Formula & Theory & Result \\
\hline
AlxGa1−xN (x = 0.3125)–AlxGa1−xN (x = 0.6875) heterointerface (substrate: AlN(0001)) & HSE06+SOC & CBO (Al0.6875Ga0.3125N relative to Al0.3125Ga0.6875N) 0.496 eV; calculated energy gap of Al0.3125Ga0.6875N 3.965 eV; calculated energy gap of Al0.6875Ga0.3125N 4.797 eV \\
ZnS1−xTex (x = 0.25)–MgS0.875Se0.0625Te0.0625 heterointerface (substrate: GaAs(001)) & HSE06+SOC & CBO (MgS0.875Se0.0625Te0.0625 relative to ZnS0.75Te0.25) 0.392 eV; VBO (ZnS0.75Te0.25 relative to MgS0.875Se0.0625Te0.0625) 0.968 eV; calculated energy gap of ZnS0.75Te0.25 2.212 eV; calculated energy gap of MgS0.875Se0.0625Te0.0625 3.572 eV \\